{"compound": "PbS2Sn", "space_group": "R3m, no. 160", "system": "N-for-S substitution (6-fold site), 1 in 14", "method": "r2SCAN+rVV10", "substitution energy [eV]": 3.11}